Relaxed structures from a DFT study of the gas-phase protolysis RhCl3 + HN(CH3)2 → Rh(N(CH3)2)Cl2 + HCl

They can include metastable forms and fragments. Learned potentials proposed many of the starting structures.

The reactants' complex (2 C, 3 Cl, 7 H, 1 N and 1 Rh atoms, singlet), relaxed in ωB97X-D3(BJ):
14
pbc="F F F"
Rh -1.378 -0.089 1.133
Cl -2.553 -1.033 -0.575
Cl -0.485 1.263 2.749
Cl -0.81 -1.958 2.155
C 0.133 1.341 -0.724
H 1.088 1.588 -1.212
H -0.626 1.113 -1.484
H -0.186 2.19 -0.103
N 0.306 0.153 0.141
H 0.964 0.388 0.886
C 0.801 -1.027 -0.608
H 0.058 -1.298 -1.367
H 0.927 -1.862 0.088
H 1.762 -0.768 -1.08
